{"compound": "wurtzite Zn0.67Mg0.33O doped with Sc (12.5% of cation sites), charge-compensated by cation vacancies (6.25% of cation sites)", "system": "unstressed single-domain crystal, disorder represented by a single Zn23Mg16Sc6O48 quasirandom cell", "method": "LDA", "remark": "the same calculation in r2SCAN+rVV10 missed its lab check; uncertain, as one strain is very soft", "piezoelectric coefficient d31 [pm/V]": -111.3, "piezoelectric coefficient d15 [pm/V]": -7.2}
{"compound": "polar orthorhombic (Pca21) HfO2 with Ga on 9.38% of the cation sites and V on 9.38% of the cation sites", "system": "stress-free, one quasi-random Hf26Ga3V3O64 cell, single domain, axis 1 the long one and 3 along the polarization as counted from fluorite", "method": "PBEsol", "remark": "not checked against measurements; uncertain, as one strain is very soft", "piezoelectric coefficient d31 [pm/V]": -13.0, "piezoelectric coefficient d32 [pm/V]": -2.1, "piezoelectric coefficient d15 [pm/V]": -14.7, "piezoelectric coefficient d24 [pm/V]": 7.7}